DFT results

According to AM05, Al5Os6Mn (Cmmm) (remark: doubtful: it includes the strain energy of another functional's geometry) has an E_form of -0.29 eV/atom.
According to hybrid DFT (HSE06), InLi7 (P-1) has an E_form of -0.15 eV/atom.
At the RPA@PBEsol level, AgMnHf (I4mm) (remark: doubtful: it includes the strain energy of another functional's geometry) shows an E_form of 0.06 eV/atom.
At the DFT (r2SCAN) level, Fe3As (Pm-3n) shows an E_form of -0.03 eV/atom.
According to SevenNet-l3i5 (machine-learned potential), Au4Li (Immm) has an E_form of -0.26 eV/atom.
According to r2SCAN+rVV10, Al2CoSr (P21/m) (remark: doubtful: it includes the strain energy of another functional's geometry) has an E_form of -0.24 eV/atom.
At the DFT (r2SCAN) level, Co4EuP3 (P4/mmm) (remark: doubtful: it includes the strain energy of another functional's geometry) shows an E_form of -0.76 eV/atom.
At the r2SCAN+D3(BJ) level, NiNO2F6 (Cmmm) shows an E_form of -0.98 eV/atom.
At the MS0 level, Zn4PbTe5 (I-4m2) shows an E_form of -0.35 eV/atom.
According to DFT (r2SCAN), WLi2NaO4 (I-42m) has an E_form of -2.11 eV/atom.
According to DFT (PBEsol), LaTeF (P4/nmm) has an E_form of -2.73 eV/atom.
According to DFT (r2SCAN), Ge4SSe2Te (P4mm) has an E_form of -0.10 eV/atom.
At the SCAN level, Mo2Ag2NiAl3 (P4mm) (remark: doubtful: it includes the strain energy of another functional's geometry) shows an E_form of 0.06 eV/atom.
According to MACE-MPA-0 (machine-learned potential), Zr2S2TeSe (Pmc21) (remark: doubtful: it includes the strain energy of another functional's geometry) has an E_form of -1.29 eV/atom.
According to DFT (PBEsol), Si3NbHf2N6 (P3m1) has an E_form of -0.89 eV/atom.
At the DFT (PBEsol) level, Al3CuAs2Te2 (P-4m2) shows an E_form of -0.35 eV/atom.
According to mBEEF, Nb2Sn3S10 (C2/m) (remark: doubtful: it includes the strain energy of another functional's geometry) has an E_form of -0.62 eV/atom.
At the DFT (PBEsol) level, AlPd6Sb (Amm2) (remark: doubtful: it relaxed to a cell whose proportions differ from the given one's by over 8%) shows an E_form of -0.54 eV/atom.
According to hybrid DFT (HSE06), Gd3Si2 (P4/mbm) has an E_form of -0.73 eV/atom.
At the DFT (LDA) level, Sc2H2FBr3 (P3m1) (remark: doubtful: it includes the strain energy of another functional's geometry) shows an E_form of -2.07 eV/atom.
At the PET-OMAD-S (machine-learned potential) level, AlB2N3 (Cmc21) shows an E_form of -1.26 eV/atom.
According to DFT (r2SCAN), Sn3NiPd12 (P4/mmm) (remark: doubtful: it includes the strain energy of another functional's geometry) has an E_form of -0.33 eV/atom.
At the r2SCAN-L level, GaCr6Ge (Pm-3) (remark: doubtful: it includes the strain energy of another functional's geometry) shows an E_form of -0.02 eV/atom.
According to DFT (PBEsol), PdPt3Mn (Imm2) (remark: not the ground state) has an E_form of -0.15 eV/atom.